alpha-Al2O3 (space group R-3c, rhombohedral), Hf_{Al}-Hf_{Al} pair, most favourable atomic arrangement for each defect charge
functional: DD-r2SCAN
remark: the supercell may bias an open shell's anisotropy; not checked against measurements
lowest principal value of the elastic dipole (positive if it expands the crystal) (charge +1, Fermi level at the valence band top): 33.4 eV
middle principal value of the elastic dipole (positive if it expands the crystal) (charge +1, Fermi level at the valence band top): 38.3 eV
highest principal value of the elastic dipole (positive if it expands the crystal) (charge +1, Fermi level at the valence band top): 38.3 eV

(101) surface of α-cristobalite SiO2 with 4.9 Q³ silanols per nm², reaction O-Al(iBu)2* + H → O-Al(iBu)* + isobutane (ligand's removal by a hydrogen atom; following O-H* + Al(iBu)3 → O-Al(iBu)2* + isobutane; the grafted Al is bonded to one O and one OH of the surface), computational cell spanning 1.63 nm^2
functional: r2SCAN+rVV10
highest occupied level of the slab (before the step, relative to vacuum): -5.92 eV
lowest unoccupied level of the slab (before the step, relative to vacuum): -1.64 eV
change in the cell's outward dipole (at the transition state, from the surface before the step): 0.21 e Å